trigonal MgGeN₂ (magnesium germanium nitride) (P3m1, No. 156) | SCAN | electron effective mass: 0.14 m_e